First-principles data

Si(110):H, one H on each top Si atom, after substituting F for 9.6 H per nm², 1.25 nm² slab cell by HSE06//r2SCAN+rVV10 (remark: r2SCAN+rVV10 missed its lab check on level shifts) => valence band edge of the top half of the slab, referenced to the vacuum level -6.83 eV, E_CBM − E_vac for the slab's top half -5.25 eV